{"formula": "Na2FBr", "sg": "Pmmn", "case": "(100) plane strained biaxially by -2.4%", "xc": "DFT (PBE)", "cell parameter a [Å]": 3.725, "unit cell dimension b [Å]": 5.547, "unit cell dimension c [Å]": 7.563, "calculated density [g/cm3]": 3.079, "average nearest-neighbour interatomic distance [Å]": 2.489, "shortest center-to-vertex distance in the Na coordination polyhedron [Å]": 2.342}
{"formula": "InGaAlSb3", "sg": "Cm", "xc": "DFT (r2SCAN)", "theoretical direct gap Eg,dir [eV]": 0.274}